Simulation summary

formula & symmetry & case & method & remark & result \\
\hline
α-molybdenum disilicide & - & sulfur-on-molybdenum substitution & r²SCAN & not checked against measurements & defect relaxation volume 7.3 Å^3; slope of the defect formation energy versus biaxial strain in the (001) plane (tensile positive) -122 meV/%; ∂E_form/∂ε for [100] uniaxial loading with free lateral relaxation, tensile strain positive -47 meV/% \\
ScIr3B4 & P63/m & r2SCAN structure & LAK & - & vF (Fermi-surface average) 4.42 ×10⁵ m/s \\
bare Cu(111) slab & - & reaction [C3H7Cl2Si]* + HfCp(NMe2)3 → NMe2* + [C3H7Cl2Si]Hf(C5H5)(NMe2)2* (HfCp(NMe2)3 = (cyclopentadienyl)tris(dimethylamido)hafnium) at a full inhibitor layer of trichloro(propyl)silane (bound by Si(nPr)Cl3 → SiC3H7Cl2* + Cl*; 2.0 per nm²), 1.48 nm² cell & rev-vdW-DF2//r²SCAN+rVV10 & not checked against measurements; a product has no bond to the surface, and might desorb; other bonds change too & energy of the adsorbed products relative to the separated reactants -0.44 eV \\
gaseous AsH2(tBu) & - & - & PBE0-D3(BJ) & - & r(As-H) between the central atom and the ligand 1.522 Å; r(As-C) between the central atom and the ligand 1.999 Å; intrinsic atomic orbital (IAO) charge of the central As atom 0.17 e; atoms-in-molecules (AIM) charge of the central As atom 0.78 e \\
the aqueous cleavage of the Si-N bond of Si(OH)3-NHSiH3 (a cluster model of silicon nitride) by water (helped by H3PO4) & - & 3 further explicit waters, etchant at 1 mol/L, associative path & ωB97M-V/C-PCM//B3LYP-D4 & this method missed its lab check; the change with temperature is unreliable; ωB97M-V's Si-N barriers are far below those from measured etch rates & log10(k_Eyring/s⁻¹) per bond at 80 °C with 1 mol/L etchant 4.6; log10(k_Eyring/s⁻¹) per bond at 160 °C with 1 mol/L etchant 4.1 \\
the Ta adatom on Si/Ta-terminated C40 TaSi2(11-20) & - & ideal cut, lowest-energy termination & GGA-PBEsol & not checked against measurements; this ideal face wouldn't be stable in equilibrium & effective formation energy for the stoichiometric composition of the bulk at 300 °C, relative to that bulk 1.13 eV \\
polar orthorhombic (Pca21) ZrO2 with Sc on 6.25% of the cation sites and compensating vacancies on 1.56% of the O sites & - & (111) film at -3% biaxial strain, one quasi-random Zr30Sc2O63 cell, uniform polarization reversal with the polar and spacer layers swapping roles & r²SCAN+rVV10 & - & mean anion displacement relative to the cations 0.591 Å; effective charge of an anion over its travel -1.98 e \\
decomposition of adsorbed CH3CO to adsorbed CH3 and adsorbed CO on the Co(0001) surface & - & - & rev-vdW-DF2 & this method missed its lab check & activation energy from the adsorbed reactant 0.86 eV \\
bcc Mo(110) / 4 atomic planes of bcc Ta(110) / hcp Ru(0001) junction & - & listed from the bottom up, matched at 5:5:6 surface cells, strained by up to 2.6%, each crystal's close-packed rows turned from the last one's by 0° then 19° & RPBE & the same calculation in r2SCAN missed its lab check; an idealized interface & work of adhesion (between the lower Mo and the Ta) 5.25 J/m²; work of adhesion between the tantalum and the upper ruthenium 4.36 J/m2 \\
elementary step Mo(NH2)F* → Mo(NH)F* + H* on β-Mo2N(001) (Mo/N termination) & - & - & RPBE//rev-vdW-DF2 & the program warned about an electronic state & activation energy from the adsorbed reactant 1.17 eV \\
Cl atom elimination from HfCl3(OSiH3) upon gas-phase electron capture to leave the HfCl2(OSiH3)⁻ anion & - & - & r²SCAN-D4//ωB97X-D3(BJ) & not checked against measurements & thermochemical onset at 0 K 4.29 eV \\
gas-phase ion-pair formation e⁻ + SiCl2(NMe3) → SiCl2⁻ + NMe3⁺ + e⁻ & - & - & ωB97M-V//ωB97X-D3(BJ) & not checked against measurements & thermochemical onset at 0 K 7.80 eV \\
InGaZnO4 in the amorphous phase & - & In atom (with a share of the trapped electrons; neighbours O at 2.24, 2.32, 2.33 and 2.45 Å; nearest metal Ga at 3.06 Å; 3.96 Å from the defect) at an O vacancy holding one H (charge -1; as H on metal; the missing O was bonded to 2 In and 1 Ga; nearest metals Ga at 2.1 Å, Ga at 2.3 Å, In at 2.6 Å, In at 2.8 Å and In at 3.5 Å) & r²SCAN & not checked against measurements; a learned potential made the glass; it may ionize in a larger cell; metals trap two of the electrons, and in HSE06 such forms are almost never as stable as charge +1; without the cell's charged background, about 0.2 eV higher per unit of positive charge; with the core hole its sign may differ & In 1s XPS binding energy shift (initial-state approximation) referenced to the mean of all In sites in the defect-free film 0.06 eV; initial-state In 1s core-level binding energy shift relative to the same atom in the defect-free structure -0.54 eV \\
α-cristobalite SiO2(101) with 4.9 single silanols per nm² & - & C atom (in C6H6N; bonded to N and 2 C) of the adsorbed product of the step OH* + aniline → NHPh* + H2O, coverage 0.61 per nm² & PBEsol ΔSCF on r²SCAN+rVV10 geometries & its lab check passed, but had no case like this; the product may have lower forms & C 1s BE (vs. E_vac of the adsorbate-free surface, one-point calibration to experiment) 291.44 eV \\
CH3 + F channel of gas-phase CH3F dissociation & - & - & ωB97M-V//ωB97X-D3(BJ) & not checked against measurements & 0 K bond dissociation energy 4.72 eV \\
saddle point for the gas-phase TaF5 + BCl3 → TaClF4 + BCl2F ligand-exchange reaction & - & singlet path, step 2 of 2 & ωB97X-D3(BJ) & - & absolute value of the imaginary frequency 105 cm^-1; Hirshfeld charge of the first reactant fragment 0.05 e \\